Computed values

amorphous SiO₂ with a surface OH density of 4.1 nm⁻², reaction O-H* + SiH3Cl → O-SiH3* + HCl (first ligand exchange), 1.45 nm² cell; r²SCAN+rVV10 (remark: this method missed its lab check on barriers; one patch of a glass that a learned potential made); E_a (from the adsorbed state): 0.95 eV; E_TS relative to the separated reactants: 0.40 eV; reverse barrier from the adsorbed products: 0.95 eV; overall energy barrier including desorption (largest rise from any state to a subsequent one): 0.95 eV